First-principles data

DFT-r2SCAN gives the 180° domain wall on (100) in polar orthorhombic (Pca21) HfO2 (tetragonal pattern unchanged across the wall, polar layers lined up, nonpolar axes a and b strained by 0% and +1.5%, respectively) (remark: not checked against measurements) a DW energy of 214.2 mJ/m², an Eb for whole-wall migration by one step, oxygen staying within its cation tetrahedron of 121.9 mJ/m² and a polarisation change across the wall, with oxygen remaining in its cation tetrahedron of 99.7 μC/cm2.